| Formula | Space group | System | Method | Lowest zone-centre optic mode frequency (negative when imaginary) [cm⁻¹] |
|---|---|---|---|---|
| Sb2V | No. 140 | biaxially strained by -1% in the (110) plane | HISS | 123.4 |